Simulation summary

With r²SCAN, we obtain for an H atom (neighbours Ga at 1.60 Å (which has 3 O), In at 1.98 Å (4 O); nearest O at 2.51 and 2.56 Å) at an O vacancy holding one H (charge -1; as H on metal; the missing O was bonded to 2 In, 1 Ga and 1 Zn; nearest metals Zn at 1.8 Å, In at 1.8 Å, Ga at 1.9 Å, In at 2.7 Å and Ga at 3.3 Å) in amorphous InGaZnO$_{4}$ generated with a cooling rate of 270 K/ps (remark: such values missed their lab check, which had only other elements; a learned potential made the glass; it may ionize in a larger cell; metals trap two of the electrons, and in HSE06 such forms are almost never as stable as charge +1; includes a lasting rearrangement of the glass) a quadrupole coupling C_Q of ²H of 0.086 MHz and a field-gradient asymmetry η of 0.13.